formula; theory; remark; log10 of the forward rate constant in s⁻¹ (200 °C); log10 of the forward rate constant in s⁻¹ (300 °C); log10 of the forward rate constant in s⁻¹ (400 °C); log10 of the backward rate constant in s⁻¹ (300 °C, per site at unit coverages)
cyclo[CH(O)CHCHCHCHCH]* + * → cyclo[CCH(O)CHCHCHCH]* + H* over Ru(10-11); harmonic transition-state theory on optB88-vdW//rev-vdW-DF2; the same calculation in rev-vdW-DF2 missed its lab check on barriers; 6.8; 7.9; 8.6; 8.1
loss of H from cyclo[CH2CHCHCHCHCH](a) to yield C6H6(a) + H(a) on Mo(111); harmonic transition-state theory on RPBE//rev-vdW-DF2; -; 10.8; 11.2; 11.5; 5.2